Simulation summary

| crystal | space group | system | method | calculated energy gap [eV] |
|---|---|---|---|---|
| monoclinic Sc6Hf3TiN8 | Cm, no. 8 | - | DFT (PBEsol) | 0.00 |
| monoclinic SrTeSe | Cc, no. 9 | - | HSEsol | 1.09 |
| trigonal Ag2CrO2 (10-10) | P-3m1, no. 164 | 10.1 Å film | HSE12s | 0.00 |
| monoclinic Hf4Co2Ni2SiGe7 | Cm, no. 8 | - | HSE06 hybrid DFT | 0.00 |
| monoclinic YAgSnTe3 (100) | P2_1/m, no. 11 | 8.5 Å film | HISS+SOC | 1.13 |
| monoclinic NiC2N2Se2 | C2/m, no. 12 | - | r2SCAN+rVV10 | 0.92 |
| orthorhombic Cu2InSn | Pmc2_1, no. 26 | - | HSE06 hybrid DFT | 0.00 |
| monoclinic Zr2WTiTe8 | C2/m, no. 12 | 2D sheet, 2 layers | MS-B86bl | 0.00 |